Computed values

Calculations on silver cadmium chloride (Ag$_3$Cd$_2$Cl$_8$) (space group C2/m, monoclinic) with r2SCAN+rVV10 yield an energy separation to the next valence band of the same spin of 0.01 eV. With r2SCAN meta-GGA, we obtain for lutetium copper oxide (Lu$_2$CuO$_4$) (space group I4/mmm, tetragonal) an energy separation to the next valence band of the same spin of 0.71 eV. With r2SCAN+rVV10, we obtain for rubidium yttrium protactinium telluride (Rb$_2$Y$_2$PaTe$_6$) (space group C2/m, monoclinic) an energy separation to the next valence band of the same spin of 1.00 eV and a depth of the opposite-spin valence-band top below the VBM of 0.88 eV. Calculations on K3Cr3TiO8 (space group R-3m) with r2SCAN+U yield an energy separation to the next valence band of the same spin of 0.05 eV. Calculations on Eu$_3$(SeO$_3$)$_2$Cl$_2$ (space group C2, monoclinic) with r2SCAN meta-GGA yield an energy separation to the next valence band of the same spin of 0.00 eV. Calculations on rubidium barium ruthenium oxide (Rb$_3$Ba$_2$RuO$_6$) (space group C2/m, monoclinic) with r2SCAN meta-GGA yield an energy separation to the next valence band of the same spin of 0.00 eV. With r2SCAN+rVV10, we obtain for potassium neptunium chloride (K$_3$NpCl$_6$) (space group R-3, rhombohedral) an energy separation to the next valence band of the same spin of 0.11 eV. Calculations on cesium mercury nickel fluoride (CsHgNiF$_6$) (space group Imma, orthorhombic) with r2SCAN+U yield an energy separation to the next valence band of the same spin of 0.00 eV.